DFT results

compound	symmetry	functional	ΔE(f → empty bands) in the Hubbard-I limit [eV]
SmAuBi2	P4/nmm	GGA-PBEsol	6.2
tetragonal YbAg₄	I4/m	GGA-PBEsol	0.1
Cs2NaCeCl6	Fm-3m	GGA-PBEsol	3.7
tetragonal SmSF	P4/nmm	GGA-PBEsol	7.5